Calculated properties

Compound  Symmetry  Case  Functional  Remark  Result
IrSi  #62  V_Ir–Br complex, Br coordinated by 6 Si and 1 Ir  RPBE on rescaled r2SCAN geometries  not checked against measurements; the lowest interstitial has a host atom off its site, which may take a high barrier to reach; the small cell strains the interstitial, raising its energy  interstitial Br–vacancy binding energy without zero-point correction (positive = attractive) 3.18 eV; energy released when the vacancy captures an interstitial Br atom (positive if exothermic, with r²SCAN zero-point correction) 3.18 eV
the reaction Ru(acac)2(CO)2* → Ru(acac)(CO)2* + acac* on Al-terminated RuAl(100) precovered with 14.9 Al per nm²  -  1.61 nm² cell, acac: acetylacetonate  harmonic transition-state theory on optB88-vdW//rev-vdW-DF2  the same calculation in rev-vdW-DF2 missed its lab check on clean surfaces' barriers; the program warned about an electronic state; an adsorbed state may be short-lived; the layer is metastable; DFT didn't follow the whole path; may be too fast, as any rise to the separated fragments isn't counted  log10(k1/s⁻¹), forward step, T = 200 °C 8.7; log10(k1/s⁻¹), forward step, T = 300 °C 9.5; log10(k1/s⁻¹), forward step, T = 400 °C 10.0
SiMe3Cl adsorbed on α-quartz SiO2(10-10) with 7.6 vicinal silanols per nm²  -  non-dissociative adsorption, θ = 0.76 nm⁻²  r2SCAN+rVV10  -  adsorbate charge state from Bader charge analysis (net charge, electron gain negative) 0.04 e; VL shift upon adsorption -0.62 eV
alpha-Al2O3  #167  oxygen-hafnium pair (O_i–Hf_Al), charge 0, spin 1/2, about C1 symmetry, nucleus: O with 4 Al at 1.86 to 1.98 Å, 2.27 Å from the atom with the most spin  hybrid DFT (HSE06)  this charge is never the stable one  ¹⁷O Fermi contact term -21.4 MHz; ¹⁷O anisotropic hfi parameter (A∥ − a)/2 -6.58 MHz; electric quadrupole interaction constant eQV_zz/h of O-17 2.10 MHz; asymmetry parameter of the electric-field-gradient (EFG) tensor 0.63; net spin within the atom's Voronoi cell 0.036 electrons; s-orbital spin population in the atom's PAW sphere 0.003 electrons
layered hexagonal (held flat) AlN with Mg on 16.7% of the cation sites and Hf on 16.7% of the cation sites  -  clamped to the wurtzite phase's (0001) plane at -1% biaxial strain, one quasi-random Al32Mg8Hf8N48 cell  HSE06 on r2SCAN+rVV10 geometries  not checked against measurements  ΔE vs. wurtzite film 325.6 meV per formula unit
rutile GeO2 (P42/mnm) with Sn on 6.25% of the Ge sites (2.2×10²¹ cm⁻³)  -  periodic array of neutral dopants, at the undoped r2SCAN lattice, no spin-orbit coupling  LAK on r2SCAN geometries  not checked against measurements  dopant scattering strength for electrons 1.89 eV from the band edge at scattering vector 0.90 Å⁻¹, as rms matrix element times cell volume 3 eV Å³
Ta2N  #162  interstitial zinc atom (Zn_i)  DFT (r2SCAN)  not checked against measurements; it pushes an atom of N off its site  dissolution energy of Zn, referenced to bulk Zn 5.52 eV
gas-phase ligand exchange Ru(acac)2(CO)2 + Al(CH3)3 → Ru(acac)(CH3)(CO)2 + Al(acac)(CH3)2  -  acac: acetylacetonate  ωB97M-V//ωB97X-D3(BJ)  not checked against measurements  enthalpy change of the reaction at 298 K -131.3 kJ mol⁻¹; reaction Gibbs free energy (T = 100 °C, p = 1 bar) -135.1 kJ mol⁻¹; reaction Gibbs free energy (T = 200 °C, p = 1 bar) -137.2 kJ mol⁻¹; reaction Gibbs free energy (T = 300 °C, p = 1 bar) -139.4 kJ mol⁻¹; reaction Gibbs free energy (T = 400 °C, p = 1 bar) -141.8 kJ mol⁻¹
cubic Y2O3  -  chlorine-for-oxygen substitution (ClO), charge -1, spin 1, about C1 symmetry, nucleus: Y with 6 O at 2.27 to 2.33 Å, 3.62 Å from the atom with the most spin  PBEsol on HSE06 geometries  hardly checked against measurements for such a metal; the orbital term is left out, and may be large; the isotropic part lacks core polarization  isotropic hyperfine constant a of yttrium-89 -14.3 MHz; ⁸⁹Y uniaxial hyperfine constant (A∥ − a_iso)/2 -0.71 MHz
Zn4SeS3  #215  bromine-for-sulfur substitution (BrS), alloy with ordered site occupancies, growth conditions best suited to forming the defect, μ_Br − μ_Br(elemental) = -1.57 eV, μ_S − μ_S(elemental) = -1.97 eV  r2SCAN with HSE06 band edges + a hydrogenic model with r2SCAN's band mass  not checked against measurements  defect formation energy at the valence band maximum (q = 0) 1.63 eV
β-Si3N4(0001) with 6.0 NH2/nm² and 6.0 NH/nm²  -  band of the Si-N stretch of NH2 bonded to Si (3 modes per cell) at the reacting site before the step N-H* + HfCp(NMe2)3 → N-Hf(C5H5)(NMe2)2* + HNMe2, A_cell = 1.5 nm²  DFT-PBEsol  not checked against measurements; rough, from few k-points  in-plane infrared intensity Ix + Iy per cell 320 km/mol
Al7BN8  Cm  Cr on B's site, an ordered alloy  DD-RSH-CAM  less sure for a partly filled d or f shell; a charge may not be stable; the carriers may be the host's own; this method missed its lab check  E(-2/-1) - E_VBM 5.49 eV; E_CBM - E(-2/-1) 0.41 eV; E(-3/-2) - E_VBM 5.53 eV; E_CBM - E(-3/-2) 0.36 eV
InP  -  palladium-for-indium substitution (PdIn), net magnetization 2 μB (q = -1), 1 μB (q = -2)  DD-r2SCAN  the spin is unsure; such values missed their lab check  full width at half maximum of the emission band at 0 K for hole capture at charge -2 0.13 eV
freestanding (101)-oriented ZrO2 thin film 8 cation layers thick, cut from the ferroelectric orthorhombic Pca2_1 phase  -  polar axis: c, surface substitution: O by NH, 1 per face, cell area: 37 Å²  r2SCAN+rVV10  not checked against measurements; the bare film is only metastable; it may have no barrier to the lower form; sensitive to the arrangement of H; only metastable  change in ionization potential relative to the bare film (from the bulk VBM, averaged over both surfaces) -0.60 eV
WHF5 + SiH4 → WH2F4 + SiH3F (gas-phase ligand exchange)  -  -  ωB97X-D3(BJ)  -  W–F interatomic distance for the bond that reacts in the first reactant 1.84 Å; Mayer bond order of the first reactant's reacting tungsten–fluorine bond 1.08; Hirshfeld stockholder charge of the first reactant's tungsten atom 0.91 e; reacting Si-H bond distance in reactant 2 1.48 Å; BO_Mayer(Si–H) of the reacting bond in reactant 2 0.96; Hirshfeld charge of the silicon atom in the second reactant 0.29 e
non-crystalline In–Ga–Zn oxide with [In]:[Ga]:[Zn] = 2:1:3  -  O atom (neighbours Zn at 1.94 Å (which has 3 O), Zn at 1.97 Å (3 O), Zn at 2.01 Å (4 O), Zn at 2.06 Å (4 O); 3.24 Å from the defect) at an O vacancy (charge 0; the missing O was bonded to 2 In and 2 Zn; nearest metals In at 1.3 Å, Zn at 2.1 Å, In at 2.4 Å, Zn at 3.1 Å and Zn at 3.1 Å)  DFT (r2SCAN)  such values missed their lab check; a learned potential made the glass  C_Q (e²qQ/h) of ¹⁷O -3.02 MHz; EFG tensor asymmetry 0.31